First-principles data

Compound & Case & Method & Remark & Result \\
\hline
Ruddlesden–Popper (RP) compound Ba$_2$ZrO$_4$ & (001) film at -2% biaxial strain, space group I4/mmm & r²SCAN+rVV10 & not checked against measurements & deformation energy vs. the unstressed lattice 78.4 meV per formula unit; mean in-plane stress (positive for tension) -5.6 GPa \\
Zr-substituted perovskite SrTiO$_3$ (1 Zr on Ti sites per 4 formula units) & (001) film at -3% biaxial strain, space group P4 & GGA-PBEsol & not checked against measurements; for one orientation of the dopants & deformation energy vs. the unstressed lattice 62.0 meV per formula unit; mean in-plane stress (positive for tension) -7.2 GPa \\
SrZrO$_3$ in its perovskite form & (001) film at +3% biaxial strain, space group Pnma & GGA-PBEsol & not checked against measurements & deformation energy vs. the unstressed lattice 113.5 meV per formula unit; mean in-plane stress (positive for tension) 8.7 GPa \\
SrTiO$_3$ in its perovskite form & (110) film clamped to the lattice of SrIrO3, space group Cc & r²SCAN+rVV10 & not checked against measurements; its symmetry isn't settled & deformation energy vs. the unstressed lattice 10.0 meV per formula unit; mean in-plane stress (positive for tension) 2.9 GPa; applied in-plane strain ε$_∥$ (biaxial, tensile > 0) 0.94 % \\
rutile TiO$_2$ & (001) film clamped to the lattice of IrO2, space group P42/mnm & LDA & not checked against measurements & deformation energy vs. the unstressed lattice 47.1 meV per formula unit; mean in-plane stress (positive for tension) -10.6 GPa; applied in-plane strain ε$_∥$ (biaxial, tensile > 0) -2.46 % \\
anatase-phase TiO$_2$ in which silicon replaces 1 of the titanium atoms in 8 formula units & (101) film at +2% biaxial strain, space group Cm & r²SCAN+rVV10 & not checked against measurements & deformation energy vs. the unstressed lattice 25.5 meV per formula unit; mean in-plane stress (positive for tension) 6.0 GPa \\
Mg-substituted rutile TiO$_2$ (8-f.u. supercell, 1 Mg_Ti, 1 oxygen vacancy) & lowest arrangement found, (110) film clamped to the lattice of MoO2, space group P1 & r²SCAN+rVV10 & not checked against measurements; for one orientation of the dopants & deformation energy vs. the unstressed lattice 201.8 meV per formula unit; mean in-plane stress (positive for tension) -6.4 GPa; in-plane film strain due to the basal lattice mismatch (positive if tensile) 5.43 %; in-plane epitaxial strain applied through c (positive for tension) -6.75 % \\
SrTiO$_3$ in its perovskite form & (001) film clamped to the lattice of SrNbO3, space group Ima2 & GGA-PBEsol & not checked against measurements & deformation energy vs. the unstressed lattice 63.7 meV per formula unit; mean in-plane stress (positive for tension) 5.4 GPa; applied in-plane strain ε$_∥$ (biaxial, tensile > 0) 2.99 % \\
rutile TiO2 with 1 Sn for Ti in 8 formula units & (001) film at +2% biaxial strain, space group P1 & r²SCAN+rVV10 & not checked against measurements & deformation energy vs. the unstressed lattice 26.6 meV per formula unit; mean in-plane stress (positive for tension) 6.1 GPa \\
Al-substituted rutile TiO$_2$ (16-f.u. supercell, 2 Al_Ti, 1 oxygen vacancy) & lowest arrangement found, (110) film at +2% biaxial strain, space group Cm & LDA & not checked against measurements; the rutile cell can't hold a distortion that may lower it; for one orientation of the dopants & deformation energy vs. the unstressed lattice 37.2 meV per formula unit; mean in-plane stress (positive for tension) 9.2 GPa \\
rutile TiO2 & (110) film at -0.5% biaxial strain, space group Imma & r²SCAN+rVV10 & not checked against measurements; its symmetry isn't settled & deformation energy vs. the unstressed lattice 3.1 meV per formula unit; mean in-plane stress (positive for tension) -3.3 GPa \\
(Al, Ta) co-doped rutile TiO$_2$ with 1 Al and 1 Ta on Ti sites in 8 formula units & lowest arrangement found, (101) film clamped to the lattice of SnO2, space group P1 & r²SCAN+rVV10 & not checked against measurements; for one orientation of the dopants & deformation energy vs. the unstressed lattice 121.8 meV per formula unit; mean in-plane stress (positive for tension) 12.2 GPa; in-plane film strain due to the basal lattice mismatch (positive if tensile) 3.64 %; in-plane epitaxial strain applied through c (positive for tension) 8.25 % \\
rutile TiO$_2$ & (001) film strained 50% of the way to the lattice of MoO2, space group I-4 & GGA-PBEsol & not checked against measurements & deformation energy vs. the unstressed lattice 41.9 meV per formula unit; mean in-plane stress (positive for tension) 7.0 GPa; applied in-plane strain ε$_∥$ (biaxial, tensile > 0) 2.75 % \\
BaZrO$_3$ in its perovskite form & (001) film at +1% biaxial strain, space group Fmmm & r²SCAN+rVV10 & not checked against measurements; its symmetry isn't settled & deformation energy vs. the unstressed lattice 15.8 meV per formula unit; mean in-plane stress (positive for tension) 3.4 GPa \\
perovskite KTaO3 & (001) film at -3% biaxial strain, space group P4mm & r²SCAN+rVV10 & not checked against measurements; functionals give different space groups & deformation energy vs. the unstressed lattice 179.8 meV per formula unit; mean in-plane stress (positive for tension) -14.4 GPa \\
rock-salt MgO with 4 Be for Mg in 16 formula units & one quasi-random cell, (111) film clamped to the lattice of VN, space group P1 & r²SCAN+rVV10 & not checked against measurements; for one orientation of the dopants & deformation energy vs. the unstressed lattice 9.6 meV per formula unit; mean in-plane stress (positive for tension) -3.3 GPa; applied in-plane strain ε$_∥$ (biaxial, tensile > 0) -1.46 % \\
SrTiO$_3$ in its perovskite form & (001) film at 0% biaxial strain, space group Cc & GGA-PBEsol & not checked against measurements; its symmetry isn't settled & deformation energy vs. the unstressed lattice -0.3 meV per formula unit; mean in-plane stress (positive for tension) 0.0 GPa \\
rutile TiO2 with 2 Y for Ti and 1 O vacancy in 8 formula units & lowest arrangement found, (101) film clamped to the lattice of RuO2, space group P1 & r²SCAN+rVV10 & not checked against measurements; the rutile cell is partly reconstructed & deformation energy vs. the unstressed lattice 93.3 meV per formula unit; mean in-plane stress (positive for tension) -4.1 GPa; in-plane film strain due to the basal lattice mismatch (positive if tensile) -5.73 %; in-plane epitaxial strain applied through c (positive for tension) -0.98 % \\
Ruddlesden–Popper (RP) compound Sr$_3$Ti$_2$O$_7$ & (001) film at -0.5% biaxial strain, space group I4/mmm & r²SCAN+rVV10 & not checked against measurements & deformation energy vs. the unstressed lattice 7.7 meV per formula unit; mean in-plane stress (positive for tension) -1.7 GPa \\